Crystal  Symmetry  System  Theory  Remark  Result  experiment
gray tin (tin)  -  (001) slab, 5.0 Å slab, dangling bonds saturated with H  DFT (PBE)  -  ionization potential 5.45 eV  -
ordered In₀.₅Ga₀.₅Se₀.₅Te₀.₅  Cm, #8  2D form, 1 monolayer  optB88-vdW  doubtful  ionization potential 5.62 eV  -
WOS  Cmmm, #65  (100) slab, 10.4 Å thick film  DFT (PBEsol)  -  workfunction 4.61 eV  -
KRb₂Bi  F4̄3m, #216  -  PET-MAD-S 1.6 (machine-learned potential)  -  V/N 42.8 Å³/atom  -
3R-MoSSe  R3m  sheet, 4 layers  PBE+D3(BJ)  doubtful  workfunction 5.72 eV  -
HfTa₂C₃  I4/mmm, #139  -  r2SCAN+SOC  -  V/N 11.5 Å³/atom  -
ordered Mg₀.₇₅Zn₀.₂₅O  C2/m, #12  (010) slab, 7.5 Å thick film  HSE06@PBE  -  theoretical VBM–CBM gap 3.04 eV  -
WMo3S6Se2  P-6m2  neutral W-on-Mo antisite (site 1 of 2), 36-atom cell, from the pure elements  optB88-vdW  doubtful: it includes the strain energy of another functional's geometry  formation energy E_f 0.02 eV  -
ZnSiO3  R3c  -  rigid-ion Morse (force field)  -  B0 190 GPa  ZnSiO3 (ilmenite): bulk modulus = 216 GPa (K' assumed 4, static compression XRD)
In₃Ga₂AlN₆  Cm, #8  point defect Ge(Ga) (site 1 of 2), on 1 of 6 sublattice sites  r2SCAN+rVV10  -  theoretical max. energy gap near EF 0.948 eV; theoretical E_LUMO − E_HOMO 0.000 eV  -
Co2GaAl  P4/mmm  (110) surface, 10.1 Å film  DFT-LDA  -  workfunction 5.13 eV  -
In₆Te₃Se₂S  Cm, #8  -  PET-OMat-S+D3(BJ) (machine-learned potential)  without LO-TO splitting  highest optical phonon frequency at Γ 240 1/cm  -
Pb₃Se₂Te  C2/c, #15  (010) slab, 19.8 Å thick film  AM05  -  ionization potential 4.55 eV  -
Mo₄GaSe₄S₄  Cm, #8  -  DFT (PBEsol)  doubtful  average DOS within approximately ±0.4 eV of the Fermi level 0.331 states/eV per atom; electron spin polarization in an energy window around EF -17.12 %  -
Bi2GaSbS6  -  sheet  DFT (PBEsol)  -  average nearest-neighbor distance 2.569 Å; thickness t measured between outermost atomic centres 6.567 Å; cell parameter a 3.789 Å; lattice parameter b 6.808 Å; average distance from Sb to its 3 nearest neighbors 2.597 Å  -
MoTe2  -  sheet  r2SCAN meta-GGA  -  electron affinity 3.93 eV  -
silver (Ag)  C2/m, #12  point defect Va(Ag) (q = 0) (site 2 of 2), cell size N_atoms = 27  r2SCAN meta-GGA  -  average DOS within approximately ±0.4 eV of the Fermi level 0.248 states/eV per atom  -
Sc2InN3  Immm  (010) surface, 9.2 Å film  r2SCAN meta-GGA  -  ionization potential 4.16 eV  -
NaLiGaH₂  I4mm, #107  -  DFT (PBE)  -  average DOS within approximately ±0.4 eV of the Fermi level 0.095 states/eV per atom  -
elpasolite dipotassium sodium hexafluoroaluminate  -  -  r2SCAN meta-GGA  -  theoretical max. energy gap near EF 8.236 eV; theoretical E_LUMO − E_HOMO 8.236 eV  -
Sc₄AlGaN₆  C2/m, #12  (010) slab, 13.8 Å thick film  DFT (PBE)  -  ionization potential 3.33 eV  -
ZnSn₃O₄  I4mm, #107  point defect Ga(Zn), on 1 of 4 sublattice sites  HSE03  -  theoretical max. energy gap near EF 0.736 eV; theoretical E_LUMO − E_HOMO 0.736 eV; M_tot per cell 1 μB; largest atomic spin magnetic moment 0.116 μB  -
3R-Nb₂CS₂  -  point defect Ta(Nb), x_Ta = 12.5%  PBE+D3(BJ)  -  cell parameter a 3.252 Å; c-axis length 25.00 Å; ⟨d⟩ from the doped site to its 6 NNs 2.344 Å; per-atom volume change ΔV/V0 0.159 %  -
chalcopyrite copper aluminum diselenide  I4̄2d, #122  (110) slab, 4.0 Å thick film  r2SCAN0  -  ionization potential 7.15 eV  -